First-principles data

| crystal | case | functional | sum of net atomic Bader charges over the adsorbate [e] | adsorption-induced work function shift Δφ [eV] | highest harmonic vibrational frequency of the adsorbate [cm^-1] |
|---|---|---|---|---|---|
| NH2 adsorbed on Ru(0001) precovered with 1.3 dmpd per nm² | 1.59 nm² cell, dmpd: 2,4-dimethylpentadienyl | rev-vdW-DF2 | -0.36 | -0.18 | 3405 |